First-principles data

Crystal; Space group; Method; net spin moment [μB per atom]
GdSF; P4/nmm; DFT (r2SCAN); 2.33